DFT results

formula; symmetry; case; theory; remark; result
orthorhombic Ru₂AgCu₃(010); Amm2, No. 38; 5.0 Å film; PBEsol; -; work function 4.7 eV
rhombohedral KInSbH(112̄0); R3m, No. 160; 6.8 Å film; HSE06; -; surface energy 0.4 J/m2
monoclinic Sr₂PbS₃; C2/c, No. 15; -; LDA; -; energy of formation -1.8 eV/atom
orthorhombic CdSn₇O₈; Pmm2, No. 25; neutral vacant O site (VO) (site 2 of 5), 32-atom cell, from the pure elements; LDA; doubtful: it includes the strain energy of another functional's geometry; defect formation energy 3.3 eV
tetragonal Hf₂NbAg(110); P4/mmm, No. 123; 7.1 Å film; PBEsol; -; work function 4.3 eV
trigonal Hf₅TaC₂; P3m1, No. 156; N at the C position (NC) (next to 3 Hf and 3 Ta), 5.56% N; r2SCAN; -; density of states within about 0.4 eV of the Fermi level 0.705 states/eV per atom
tetragonal SrCuBi; P4/nmm, No. 129; Ba at the Sr position (BaSr), 12.5% Ba; PBEsol; -; density of states within about 0.4 eV of the Fermi level 0.182 states/eV per atom
Hf6C3N2O; C2/m; (100) surface, 6.8 Å film; r2SCAN; -; "mean distance to the nearest neighbour 2.219 Å; distance between the film's outermost nuclei 4.679 Å; shortest distance between two atoms 2.179 Å"
CsSnSbBr6; P312; -; PBEsol; -; bulk modulus 10 GPa
Hf5Te4; I4/m; (101) surface, 7.0 Å film; r2SCAN+D3(BJ); -; density of states within about 0.2 eV of the Fermi level 0.683 states/eV per atom
Ti2Ag3; P4/nmm; (100) surface, 5.0 Å film; r2SCAN; doubtful; "density of states within about 0.2 eV of the Fermi level 0.639 states/eV per atom; spin polarisation near the Fermi level 9.49 %; largest spin moment on one atom 1.460 μB"
orthorhombic Sc₄As₃S; Cmmm, No. 65; Lu at the Sc position (LuSc) (next to 4 As and 2 S), 1 in 16; PBEsol; -; substitution energy 0.0 eV
cubic LiNbCoAl; F4̄3m, No. 216; Hf at the Nb position (HfNb), 1 in 16; vdW-DF-cx; -; "calculated widest gap near the Fermi level 0.481 eV; calculated gap between filled and empty levels 0.000 eV"
rhombohedral BC₂V₆; R3̄, No. 148; -; RPA@r2SCAN; -; energy of mixing from CV2 and BV2 in the P-3m1 structure -4.549 meV/atom
orthorhombic Zr₂IrPtSi₂; Pmn2₁, No. 31; -; HSEsol; -; calculated band gap 0.0 eV
hexagonal SrMg₆Au₄; P6̄m2, No. 187; neutral vacant Mg site (VMg) (12-fold site), 33-atom cell; HSE06; -; density of states within about 0.4 eV of the Fermi level 0.358 states/eV per atom